We ran r2SCAN-D4//ωB97X-D3(BJ) on the reaction SnCl3(NH2)(g) → SnCl2(NH2)(g) + Cl(g) (remark: not checked against measurements) and found that its bond dissociation energy at 0 K is 3.47 eV.

We ran optB88-vdW//rev-vdW-DF2 on adsorbed Al(CH2CHCH2)(N(CH3)2)2 on RhAl(110) (Al/Rh termination) (remark: the same calculation in rev-vdW-DF2 missed its lab check on binding energies) and found that its harmonic free energy of adsorption at 10 Pa (200 °C) is -1.54 eV, its harmonic free energy of adsorption at 10 Pa (300 °C) is -1.18 eV and its harmonic free energy of adsorption at 10 Pa (400 °C) is -0.83 eV.

We ran LAK on r2SCAN geometries on an H atom (of a hydroxyl; nearest O at 0.998 and 1.76 Å; its O has Ga at 1.94 Å (which has 4 O), Zn at 2.05 Å (4 O), Zn at 2.21 Å (5 O)) at interstitial H (charge +1; as a hydroxyl; nearest metals Ga at 2.4 Å, Zn at 2.5 Å, Zn at 2.6 Å, Zn at 2.8 Å and Ga at 2.9 Å) in amorphous mixed oxide of indium, gallium and zinc in the atomic proportions 1:1:2 (remark: such values missed their lab check, which had only other elements; a learned potential made the glass) and found that its quadrupole coupling C_Q of ²H is 0.197 MHz and its field-gradient asymmetry η is 0.04.

We ran r²SCAN on P-doped Σ11 (113)[1-10] symmetric tilt grain boundary in fcc Rh (areal solute density 1/0.84 nm⁻²) (remark: not checked against measurements) and found that its free-surface segregation energy from a substitutional site in bulk Rh (negative if bound) (solute at its most stable site on either fracture surface) is -2.52 eV.